| Compound | Space group | Functional | Mass density [g cm⁻³] | Energy relative to competing phases [meV/atom] | Atomization energy per atom [eV/atom] | Electronic DOS g(EF) [per eV per atom] |
|---|---|---|---|---|---|---|
| Ti2CN | P6_3/mmc, No. 194 | DFT-r2SCAN | 5.06 | 129 | 6.82 | 0.33 |